DFT results

Formula  Symmetry  Case  Theory  Result  observed
PbCd3SeS3  Cm  -  DFT-r2SCAN  static permittivity 11  -
monoclinic BaSr2NiO4  C2/c, monoclinic  under 2.5 GPa  DFT-HSE06  largest spin moment on one atom 1.500 μB  -
Zr2WSi6  C222  -  DFT-r2SCAN  volume 15 Å³/atom  -
MgZrIrNi  F-43m  -  DFT-PBEsol  volume 16 Å³/atom  -
cubic AgCuSb  F-43m, cubic  -  DFT-PBEsol  volume 19 Å³/atom  -
monoclinic KLi5F6  C2/m, monoclinic  -  DFT-PBEsol  highest zone-centre vibration of the computed cell 574.7 cm⁻¹  -
ZnGeP2  P-4m2  -  M05  calculated band gap 1.6 eV  ZnGeP2 (I-42d): band gap = 2.2 eV
tetragonal RuCoNi2Si8  P4/mmm, tetragonal  -  DFT-PBEsol  volume 13 Å³/atom  -